Q: What does r²SCAN on HSE06 geometries give for an Ir-for-Ti substitution (Ir_Ti) in rutile (titania) (charge +2, spin 3/2, about D2h symmetry, nucleus: O with 3 Ti at 1.95 to 1.97 Å, 3.54 Å from the atom with the most spin, mean of 4 alike)?
A: The ¹⁷O quadrupolar coupling constant CQ is 1.45 MHz and the spin density integrated over the atom's Voronoi cell is 0.012 electrons.

Task: estimate the RPBE//rev-vdW-DF2 result for the reaction Ir(CH2CHCH2)(CO)3* + O* → Ir(CH2CCH2)(CO)3* + OH* on Ir(211) precovered with 7.7 O per nm² (1.82 nm² cell) (remark: the barrier may be too high, as the path starts above the reactants' lowest state; the clean surface was searched harder than the layer; the clean surface's cell may differ in width; the clean surface's value is doubtful).
Answer: change in apparent activation energy relative to the clean surface, both measured from the gas phase 5.21 eV

Q: What does G0W0@ωB97X-D3(BJ)//ωB97X-D3(BJ) give for gaseous BH2(vinyl) (name: vinylborane) (remark: not checked against measurements)?
A: The binding energy of occupied level 7, counted from the highest, with levels of like energy grouped is 24.8 eV.

Q: What does binary-encounter-Bethe (BEB) theory on Hartree-Fock orbitals with an ωB97M-V threshold give for gaseous PHCl (name: chlorohydridophosphorus) (remark: this method missed its lab check)?
A: The σ_max (total electron-impact ionization) is 7.13 Å².